Simulation summary

r2SCAN on r2SCAN+rVV10 geometries run on hydroxylated α-Al2O3(0001), with 15.3 bridging OH per nm², reacted HCl (split into Cl (with no bond to the surface) and H (on O)), coverage 0.73 per nm² (remark: other products may be lower) finished: ΔVL on adsorption with respect to the adsorbate-free substrate = 1.08 eV